Simulation summary

With PBEsol, we obtain for Y$_{4}$HfRh$_{5}$ (space group P4/mmm) a density of electronic states g(E) within roughly 0.2 eV on either side of the Fermi level of 0.493 states/eV per atom, a polycrystalline shear modulus in the Voigt-Reuss-Hill approximation of 37.46 GPa, an isotropic Young's modulus in the Voigt–Reuss–Hill (VRH) scheme of 102.6 GPa, a c$_{11}$ of 176.4 GPa, a c$_{12}$ of 105.0 GPa and a c$_{13}$ of 113.2 GPa.